compound & functional & remark & result \\
\hline
cubic RbCl(110)/tetragonal CuGaS$_{2}$(110) heterojunction & r²SCAN+rVV10 with HSE06 band edges & - & valence offset (film less substrate) -2.82 eV; conduction offset (film less substrate) 1.29 eV \\
LaGaO$_{3}$/NaSbO$_{3}$ interface, coherently strained to (001)-oriented SrTiO$_{3}$ & a dielectric-dependent hybrid + spin-orbit coupling & this method failed a lab check: barrier for electrons & electron barrier from the first layer into the second -3.12 eV \\